Relaxed structures from a DFT study of CH4 adsorbed on bare NiO(100)

They can include metastable forms and reference structures, such as a clean host or a free molecule. Learned potentials proposed many of the starting structures, and made any amorphous part.

A slab (CH4Ni48O48), relaxed in r2SCAN+rVV10 with the first 32 atoms held:
101
Lattice="11.7369 0 0 0 11.7369 0 0 0 21" pbc="T T F"
O 1.479 1.464 5
O 4.413 1.464 5
O 7.348 1.464 5
O 10.282 1.464 5
Ni 0.016 2.931 5.016
Ni 2.951 2.931 5.016
Ni 5.885 2.931 5.016
Ni 8.819 2.931 5.016
O 1.479 4.398 5
O 4.413 4.398 5
O 7.348 4.398 5
O 10.282 4.398 5
Ni 0.016 5.865 5.016
Ni 2.951 5.865 5.016
Ni 5.885 5.865 5.016
Ni 8.819 5.865 5.016
O 1.479 7.332 5
O 4.413 7.332 5
O 7.348 7.332 5
O 10.282 7.332 5
Ni 0.016 8.799 5.016
Ni 2.951 8.799 5.016
Ni 5.885 8.799 5.016
Ni 8.819 8.799 5.016
O 1.479 10.266 5
O 4.413 10.266 5
O 7.348 10.266 5
O 10.282 10.266 5
Ni 0.016 11.733 5.016
Ni 2.951 11.733 5.016
Ni 5.885 11.733 5.016
Ni 8.819 11.733 5.016
Ni 1.462 1.463 7.06
Ni 4.398 1.464 7.058
Ni 7.332 1.464 7.058
Ni 10.267 1.463 7.058
O 2.932 2.931 7.058
O 5.865 2.931 7.059
O 8.798 2.932 7.058
O 11.733 2.932 7.058
Ni 1.464 4.398 7.058
Ni 4.398 4.398 7.059
Ni 7.332 4.398 7.059
Ni 10.266 4.398 7.059
O 2.931 5.865 7.059
O 5.865 5.865 7.059
O 8.799 5.865 7.059
O 11.733 5.865 7.059
Ni 1.464 7.332 7.058
Ni 4.398 7.332 7.058
Ni 7.332 7.332 7.059
Ni 10.266 7.332 7.058
O 2.932 8.798 7.058
O 5.865 8.799 7.059
O 8.799 8.798 7.058
O 11.734 8.798 7.058
Ni 1.463 10.267 7.059
Ni 4.398 10.266 7.058
Ni 7.332 10.266 7.058
Ni 10.267 10.267 7.059
O 2.932 11.733 7.058
O 5.865 11.733 7.058
O 8.798 11.733 7.058
O 11.732 11.733 7.07
O 1.453 1.468 9.114
O 4.383 1.464 9.118
O 7.316 1.463 9.118
O 10.243 1.472 9.113
Ni 2.912 2.931 9.1
Ni 5.845 2.931 9.102
Ni 8.778 2.933 9.1
Ni 11.715 2.933 9.099
O 1.448 4.398 9.118
O 4.383 4.398 9.118
O 7.316 4.399 9.118
O 10.251 4.399 9.118
Ni 2.911 5.865 9.102
Ni 5.845 5.865 9.102
Ni 8.779 5.865 9.102
Ni 11.714 5.865 9.101
O 1.448 7.331 9.118
O 4.383 7.331 9.118
O 7.317 7.332 9.118
O 10.251 7.331 9.118
Ni 2.913 8.797 9.1
Ni 5.846 8.799 9.102
Ni 8.78 8.799 9.101
Ni 11.712 8.797 9.099
O 1.456 10.258 9.113
O 4.384 10.267 9.118
O 7.316 10.267 9.118
O 10.247 10.262 9.115
Ni 2.914 11.735 9.099
Ni 5.846 11.733 9.101
Ni 8.779 11.732 9.099
Ni 11.717 11.734 9.133
H 11.093 0.642 11.301
H 0.631 11.097 11.297
C 0.05 0.055 11.91
H 0.736 0.735 12.412
H 11.214 11.22 12.636

A slab (CH4Ni48O48), relaxed in r2SCAN+rVV10 with the first 32 atoms held:
101
Lattice="11.7369 0 0 0 11.7369 0 0 0 21" pbc="T T F"
O 1.479 1.464 5
O 4.413 1.464 5
O 7.348 1.464 5
O 10.282 1.464 5
Ni 0.016 2.931 5.016
Ni 2.951 2.931 5.016
Ni 5.885 2.931 5.016
Ni 8.819 2.931 5.016
O 1.479 4.398 5
O 4.413 4.398 5
O 7.348 4.398 5
O 10.282 4.398 5
Ni 0.016 5.865 5.016
Ni 2.951 5.865 5.016
Ni 5.885 5.865 5.016
Ni 8.819 5.865 5.016
O 1.479 7.332 5
O 4.413 7.332 5
O 7.348 7.332 5
O 10.282 7.332 5
Ni 0.016 8.799 5.016
Ni 2.951 8.799 5.016
Ni 5.885 8.799 5.016
Ni 8.819 8.799 5.016
O 1.479 10.266 5
O 4.413 10.266 5
O 7.348 10.266 5
O 10.282 10.266 5
Ni 0.016 11.733 5.016
Ni 2.951 11.733 5.016
Ni 5.885 11.733 5.016
Ni 8.819 11.733 5.016
Ni 1.462 1.463 7.06
Ni 4.398 1.464 7.058
Ni 7.332 1.464 7.058
Ni 10.266 1.463 7.058
O 2.931 2.931 7.058
O 5.865 2.931 7.059
O 8.798 2.932 7.058
O 11.733 2.932 7.058
Ni 1.464 4.398 7.058
Ni 4.398 4.398 7.059
Ni 7.332 4.398 7.059
Ni 10.266 4.398 7.058
O 2.931 5.865 7.059
O 5.865 5.865 7.059
O 8.799 5.865 7.059
O 11.733 5.865 7.059
Ni 1.464 7.332 7.058
Ni 4.398 7.332 7.058
Ni 7.332 7.332 7.059
Ni 10.266 7.332 7.058
O 2.932 8.798 7.058
O 5.865 8.799 7.059
O 8.798 8.798 7.058
O 11.734 8.798 7.058
Ni 1.462 10.267 7.059
Ni 4.398 10.266 7.058
Ni 7.332 10.266 7.058
Ni 10.267 10.267 7.059
O 2.931 11.733 7.058
O 5.865 11.733 7.058
O 8.798 11.734 7.058
O 11.732 11.734 7.07
O 1.452 1.468 9.116
O 4.383 1.464 9.118
O 7.315 1.463 9.118
O 10.243 1.472 9.112
Ni 2.911 2.931 9.101
Ni 5.845 2.931 9.101
Ni 8.777 2.933 9.1
Ni 11.714 2.933 9.099
O 1.448 4.398 9.118
O 4.382 4.398 9.118
O 7.316 4.399 9.118
O 10.251 4.399 9.118
Ni 2.911 5.865 9.102
Ni 5.845 5.865 9.102
Ni 8.779 5.865 9.102
Ni 11.713 5.865 9.101
O 1.448 7.331 9.118
O 4.383 7.331 9.118
O 7.316 7.332 9.118
O 10.251 7.331 9.118
Ni 2.913 8.797 9.1
Ni 5.845 8.799 9.102
Ni 8.779 8.799 9.1
Ni 11.712 8.797 9.099
O 1.456 10.259 9.114
O 4.383 10.267 9.118
O 7.316 10.267 9.118
O 10.246 10.261 9.113
Ni 2.913 11.735 9.099
Ni 5.845 11.733 9.101
Ni 8.778 11.732 9.099
Ni 11.715 11.733 9.133
H 11.064 0.635 11.298
H 0.607 11.095 11.301
C 11.645 11.676 11.91
H 10.96 10.991 12.406
H 0.476 0.51 12.642

A slab (CH4Ni48O48), relaxed in r2SCAN+rVV10 with the first 32 atoms held:
101
Lattice="11.7369 0 0 0 11.7369 0 0 0 21" pbc="T T F"
O 1.479 1.464 5
O 4.413 1.464 5
O 7.348 1.464 5
O 10.282 1.464 5
Ni 0.016 2.931 5.016
Ni 2.951 2.931 5.016
Ni 5.885 2.931 5.016
Ni 8.819 2.931 5.016
O 1.479 4.398 5
O 4.413 4.398 5
O 7.348 4.398 5
O 10.282 4.398 5
Ni 0.016 5.865 5.016
Ni 2.951 5.865 5.016
Ni 5.885 5.865 5.016
Ni 8.819 5.865 5.016
O 1.479 7.332 5
O 4.413 7.332 5
O 7.348 7.332 5
O 10.282 7.332 5
Ni 0.016 8.799 5.016
Ni 2.951 8.799 5.016
Ni 5.885 8.799 5.016
Ni 8.819 8.799 5.016
O 1.479 10.266 5
O 4.413 10.266 5
O 7.348 10.266 5
O 10.282 10.266 5
Ni 0.016 11.733 5.016
Ni 2.951 11.733 5.016
Ni 5.885 11.733 5.016
Ni 8.819 11.733 5.016
Ni 1.464 1.464 7.059
Ni 4.397 1.464 7.059
Ni 7.332 1.463 7.058
Ni 10.266 1.463 7.058
O 2.93 2.931 7.07
O 5.866 2.93 7.058
O 8.799 2.931 7.059
O 11.732 2.931 7.058
Ni 1.464 4.397 7.058
Ni 4.396 4.397 7.06
Ni 7.332 4.398 7.058
Ni 10.266 4.398 7.058
O 2.931 5.866 7.058
O 5.865 5.865 7.058
O 8.799 5.865 7.059
O 11.732 5.866 7.058
Ni 1.463 7.332 7.058
Ni 4.398 7.332 7.058
Ni 7.332 7.332 7.059
Ni 10.266 7.332 7.059
O 2.931 8.799 7.059
O 5.865 8.799 7.059
O 8.799 8.799 7.059
O 11.733 8.799 7.059
Ni 1.463 10.266 7.058
Ni 4.398 10.266 7.058
Ni 7.332 10.266 7.058
Ni 10.266 10.266 7.059
O 2.931 11.732 7.058
O 5.866 11.732 7.057
O 8.799 11.733 7.059
O 11.732 11.732 7.058
O 1.443 1.458 9.113
O 4.39 1.456 9.113
O 7.318 1.464 9.118
O 10.25 1.464 9.118
Ni 2.913 2.93 9.133
Ni 5.848 2.932 9.099
Ni 8.78 2.931 9.101
Ni 11.712 2.93 9.099
O 1.44 4.406 9.113
O 4.386 4.402 9.116
O 7.317 4.398 9.118
O 10.25 4.397 9.118
Ni 2.912 5.867 9.099
Ni 5.845 5.865 9.101
Ni 8.779 5.865 9.102
Ni 11.712 5.867 9.1
O 1.448 7.333 9.118
O 4.382 7.332 9.118
O 7.317 7.332 9.118
O 10.25 7.333 9.118
Ni 2.911 8.799 9.101
Ni 5.845 8.799 9.102
Ni 8.779 8.799 9.102
Ni 11.713 8.799 9.102
O 1.448 10.265 9.118
O 4.382 10.265 9.118
O 7.317 10.266 9.118
O 10.25 10.266 9.118
Ni 2.909 11.731 9.099
Ni 5.848 11.731 9.099
Ni 8.78 11.733 9.102
Ni 11.713 11.733 9.1
H 3.543 2.281 11.298
H 2.262 3.557 11.297
C 2.857 2.874 11.91
H 2.185 2.199 12.434
H 3.441 3.46 12.617
